First-principles data

crystal	system	method	remark	result
nitrided SiO2 on the polar faces of 4H-SiC	O vacancy (charge 0; 3.9 Å into the amorphous SiO2 from the interface at the Si face (0001) of 4H-SiC; nearest its centre are Si at 1.5 Å, Si at 1.6 Å and O at 2.5 Å) in a stack	PBEsol on HSE06 geometries	atoms' shifts narrowly missed their lab check; one small model of the interface	initial-state contribution to the defect-induced Si 2p binding-energy shift of an atom 3.9 Å from the defect's center -0.01 eV; defect-induced initial-state Si 2p binding-energy shift averaged over 2 atoms 4.1 Å from the defect center 0.01 eV
HfSiO$_{4}$/Si(001)	Si dangling bond (backed by two Si and one O) (charge 0; spin moment 1 μB; 0.7 Å into the Si from the interface; nearest its centre are Si at 0.0 Å, O at 1.7 Å and Si at 2.3 Å) in a stack	PBEsol on HSE06 geometries	atoms' shifts narrowly missed their lab check; one small model of the interface	initial-state contribution to the defect-induced Si 2p binding-energy shift of an atom 4.0 Å from the defect's center -0.02 eV; defect-induced initial-state O 1s binding-energy shift averaged over 2 atoms 4.1 Å from the defect center -0.01 eV